| formula | space group | case | measured | functional | remark | result |
|---|---|---|---|---|---|---|
| HZO (HfZrO4) | #2 | N on the O site, an ordered alloy, on the 2i site with 1 Hf + 2 Zr + 1 O neighbours at a mean 2.20 Å | - | HSE | the host's gap may be too narrow; not checked against measurements | (+4/+2) charge transition level above the VBM 1.44 eV; (+4/+2) charge transition level below the CBM 4.01 eV |
| alpha-quartz SiO2 | P3221 | interstitial As | - | r2SCAN with HSE06 band edges | a lower state may be missing; an unsure finite-size correction; the host's gap may be too narrow | (+3/+2) charge transition level above the VBM 1.27 eV; (+3/+2) charge transition level below the CBM 6.52 eV; (+2/0) charge transition level above the VBM 3.06 eV; (+2/0) charge transition level below the CBM 4.73 eV; (-2/-3) charge transition level above the VBM 7.21 eV; (-2/-3) charge transition level below the CBM 0.59 eV |
| C40 molybdenum disilicide | - | Sb on the Si site | - | r2SCAN with HSE06 band edges + a hydrogenic model with r2SCAN's band mass | an unsure finite-size correction; this method missed its lab check | (+1/0) charge transition level above the VBM 0.54 eV; (+1/0) charge transition level below the CBM 0.00 eV |
| BN | F-43m | vacancy of B next to interstitial H, in its lowest form at each charge | - | DD-r2SCAN | not checked against measurements | (0/-1) charge transition level above the VBM 2.24 eV; rate of change with pressure of E_T − E_V for the (0/-1) level 1 meV/GPa; pressure coefficient of E_C − ε(0/-1) 2 meV/GPa |
| Si2ON2 | Cmc21 | interstitial Fe | - | HSE | a lower state may be missing; less sure for a partly filled d or f shell; the host's gap may be too narrow; this method missed its lab check | (+2/+1) charge transition level above the VBM 2.52 eV; (+2/+1) charge transition level below the CBM 4.08 eV; (+1/-1) charge transition level above the VBM 4.77 eV; (+1/-1) charge transition level below the CBM 1.83 eV; (-1/-2) charge transition level above the VBM 5.72 eV; (-1/-2) charge transition level below the CBM 0.88 eV |
| indium gallium zinc oxide (ZnInGaO4) | #160 | Si interstitial | - | HSE | a lower state may be missing; the guest may have taken a host atom's site; a less sure level; the host's gap may be too narrow; this method missed its lab check | (+3/+2) charge transition level above the VBM 2.91 eV; (+3/+2) charge transition level below the CBM 0.13 eV |
| zinc-blende indium(III) phosphide | #216 | Ta interstitial | - | HSE06 + a hydrogenic model with r2SCAN's band mass | a lower state may be missing; spin-orbit coupling matters here, and is left out; less sure for a partly filled d or f shell; this method missed its lab check | (+1/0) charge transition level above the VBM 1.42 eV; (+1/0) charge transition level below the CBM 0.00 eV |
| CH substituting for S in freestanding monolayer 2H-MoS2 | - | - | - | rev-vdW-DF2 | a carrier spreads over the cell; such values missed their lab check | (0/-1) charge transition level above the VBM 0.47 eV; (0/-1) charge transition level below the CBM 1.26 eV; charge-state transition energy E(0/-1) on the absolute vacuum scale -5.69 eV |
| ZB gallium(III) arsenide | - | O on the As site | GaAs (F-43m): defect level below the conduction band = 0.14 eV (for O, donor, shallower of two oxygen levels), defect level below the conduction band = 0.17 eV (for O, donor), defect level below the conduction band = 825 meV (for O, deep acceptor, O on As site (EL-0)) | r2SCAN with HSE06 band edges | spin-orbit coupling matters here, and is left out; a charge may not be stable; this method missed its lab check | (+1/0) charge transition level above the VBM 0.87 eV; (+1/0) charge transition level below the CBM 0.49 eV; (0/-1) charge transition level above the VBM 0.93 eV; (0/-1) charge transition level below the CBM 0.43 eV |
| Pb substitutional at the W site of freestanding single-layer 2H-WS2 | - | - | - | dielectric-dependent range-separated hybrid r2SCAN | such values missed their lab check | (-1/-2) charge transition level above the VBM 2.47 eV; (-1/-2) charge transition level below the CBM 0.45 eV; charge-state transition energy E(-1/-2) on the absolute vacuum scale -3.96 eV |
| P on Se's site in free-standing monolayer 1T-PtSe2 | - | - | - | r2SCAN+rVV10 | such values missed their lab check | (+1/0) charge transition level above the VBM 0.02 eV; (+1/0) charge transition level below the CBM 1.55 eV; charge-state transition energy E(+1/0) on the absolute vacuum scale -5.93 eV; (0/-1) charge transition level above the VBM 1.04 eV; (0/-1) charge transition level below the CBM 0.53 eV; charge-state transition energy E(0/-1) on the absolute vacuum scale -4.91 eV |
| Hf-site Cr in free-standing 1T-HfS2 single layer | - | - | - | r2SCAN+rVV10 | the carrier is lower when delocalised; such values missed their lab check | (+1/-1) charge transition level above the VBM -0.14 eV; (+1/-1) charge transition level below the CBM 1.77 eV; charge-state transition energy E(+1/-1) on the absolute vacuum scale -6.85 eV |